According to optB86b-vdW, a parallel bilayer of PtSe2 on HfSe2 in AbC BcA stacking (sites lettered from the bottom, anions in capitals, strained to a common lattice) (remark: not checked against measurements; sensitive to the choice of valence shells) has a relative energy with respect to AbC AbC stacking of 29.63 meV per unit cell and an interlayer separation measured between the facing planes of atoms of 3.118 Å.
At the DFT-LDA level, a parallel bilayer of HfS2 on ZrS2 midway between AbC AbC and AbC BcA stacking (stacking listed bottom to top, anions in uppercase, layers strained to a common in-plane lattice constant) (remark: not checked against measurements) shows a relative energy with respect to AbC AbC stacking of 32.36 meV per unit cell, an interlayer separation measured between the facing planes of atoms of 2.956 Å and a potential step (top vacuum minus bottom vacuum) of 34.0 mV.
According to r²SCAN+rVV10, a parallel bilayer of PtS2 on HfS2 with its upper layer shifted 7/12 of the cell's long diagonal from AbC CaB stacking (sites lettered from the bottom, anions in capitals, strained to a common lattice, AbC AbC is at 1/3) (remark: not checked against measurements) has a relative energy with respect to AbC AbC stacking of 24.81 meV per unit cell, an interlayer separation measured between the facing planes of atoms of 3.129 Å and a potential step (top vacuum minus bottom vacuum) of -24.9 mV.
At the r²SCAN+rVV10 level, a parallel bilayer of SnS2 on HfS2 midway between AbC AbC and AbC BcA stacking (stacking listed bottom to top, anions in uppercase, layers strained to a common in-plane lattice constant) (remark: not checked against measurements) shows a relative energy with respect to AbC AbC stacking of 18.96 meV per unit cell, an interlayer separation measured between the facing planes of atoms of 3.185 Å and a potential step (top vacuum minus bottom vacuum) of -5.5 mV.